Task: estimate the LAK + Landauer transport result for F at the Σ3 (111)[1-10] STGB of Mo (bcc) (interstitial solute, areal density 5.82 nm⁻²) (remark: the same calculation in r2SCAN missed its lab check on pure metals' clean boundaries; may not be converged).
Answer: impurity-induced excess boundary resistance (resistance × area) 0.228 fΩ m², ASR (area-specific resistance) 1.03 fΩ m², mean electron reflectivity 54.6 % and Landauer conductance per unit area 0.5277 ×10¹⁵ S/m²

Task: estimate the LAK + Landauer transport result for interstitial C at the asymmetric 70° grain boundary (10 -6 -4 1)/(8 -6 -2 -9) in hcp Ru (site ranked 79 of 94 from the most stable by a learned potential, 0.99 solute atoms per nm²) (remark: the same calculation in r2SCAN missed its lab check on pure metals' clean boundaries).
Answer: impurity-induced excess boundary resistance (resistance × area) 0.052 fΩ m², ASR (area-specific resistance) 0.817 fΩ m², mean probability of electron backscattering into the (10 -6 -4 1) grain for incidence from that grain 53.6 %, mean probability of electron backscattering into the (8 -6 -2 -9) grain for incidence from that grain 59.1 % and Landauer conductance per unit area 0.6896 ×10¹⁵ S/m²

Q: What does PBEsol + Landauer transport give for Mg-decorated Σ11 (113)[1-10] STGB of FCC Cu (sitting substitutionally on Cu positions, solute excess counted as 1.18 solute atoms per nm²) (remark: the same calculation in r2SCAN missed its lab check on pure metals' clean boundaries; may not be converged)?
A: The impurity-induced excess boundary resistance (resistance × area) is 0.0068 fΩ m², the ASR (area-specific resistance) is 0.0719 fΩ m², the mean electron reflectivity is 7.56 % and the Landauer conductance per unit area is 1.051 ×10¹⁵ S/m².

Q: What does PBEsol + Landauer transport give for C solute at an interstitial site of the Σ27 (1 -4 1)/(-11 -4 5) asymmetric boundary in fcc Rh, 35.4° (site ranked 92 of 129 by stability with a machine-learned interatomic potential (1 = most stable), 1.09 solute atoms/nm²) (remark: the same calculation in r2SCAN missed its lab check on pure metals' clean boundaries)?
A: The impurity-induced excess boundary resistance (resistance × area) is 0.029 fΩ m², the ASR (area-specific resistance) is 0.485 fΩ m², the mean probability of electron backscattering into the (1 -4 1) grain for incidence from that grain is 53.3 %, the mean probability of electron backscattering into the (-11 -4 5) grain for incidence from that grain is 52.9 % and the Landauer conductance per unit area is 1.095 ×10¹⁵ S/m².